Simulation summary

Compound & Case & Method & Remark & Shortest Zr–O bond [angstrom] & Distance from Zr to its farthest bonded O neighbor [angstrom] & Length of the Zr-N bond to the adsorbed species [angstrom] \\
\hline
OH-terminated m-ZrO2(-111) (4.5 bridging OH nm⁻²) & surface Zr atom (bonded to 6 O, and to N of the adsorbate; 1.3 Å below the adsorbate-free surface's top heavy atom) beside the adsorbed product of the step O-H* + O-Zr(C5H5)(NMe2)2* → (O)2Zr(C5H5)(NMe2)* + HNMe2 (earlier: ZrCp(NMe2)3 binds at O-H and loses NMe2 as HNMe2), adsorbate coverage of 0.75 per nm² & r²SCAN+rVV10 & the product may have lower forms & 2.08 & 2.25 & 2.40 \\